Simulation summary

Q: What does r²SCAN give for HfRuIrAl in F-43m (for T = 600 K)?
A: The frequency at 50% cumulative lattice thermal conductivity for 100 nm grains is 89 cm-1 and the frequency at 90% cumulative lattice thermal conductivity for 100 nm grains is 163 cm-1.

Task: estimate the r2SCAN+rVV10 result for InAlSeS2 in Cmc2_1 (for T = 600 K).
Answer: a-axis lattice thermal conductivity 3.2 W/mK, LTC along the b-axis 0.60 W/mK and lattice thermal conductivity κ_l in the c direction 2.9 W/mK